First-principles data

Nb1 S4 Tl3 (I-43m, cubic) was studied in r2SCAN+rVV10, where its volumetric mass density equals 6.22 g/cm³, its energy relative to competing phases equals -38 meV per atom and its atomisation energy per atom equals 4.04 eV per atom. SrOs2O6 (Amm2) was studied in DFT (r2SCAN), where its volumetric mass density equals 7.85 g/cm³ and its atomisation energy per atom equals 5.53 eV per atom. NiMn2VO6 (P1) was studied in r2SCAN+U, where its volumetric mass density equals 5.22 g/cm³ and its energy relative to competing phases equals 69 meV per atom. Within DFT (r2SCAN), As1 Lu1 Rh1 (P-62m, hexagonal) is found to have a volumetric mass density of 11.18 g/cm³, an atomisation energy per atom of 5.41 eV per atom and a N(EF) of 0.64 per eV per atom.